{"compound": "C7H4F2Se", "space_group": "P21/m, monoclinic", "method": "r2SCAN+D3(BJ)-ATM", "remark": "doubtful", "harmonic mean of the directional hole effective masses [mₑ]": 7.246}